FeIr3 in I4/mmm, tetragonal was studied in SevenNet-l3i5 (machine-learned potential) (remark: without LO-TO splitting), where its highest Γ-point phonon frequency equals 147 cm-1.
Within r2SCAN meta-GGA, L12 Ni3Pd is found to have a cell volume per atom of 11.7 Å^3/atom.
Ti4VMo3C4 in R3m, rhombohedral was studied in HSE06 hybrid DFT, where its theoretical band gap Eg equals 0.00 eV.
Within r2SCAN meta-GGA, GaAl4P5 in I-4m2 is found to have a cell volume per atom of 20.4 Å^3/atom.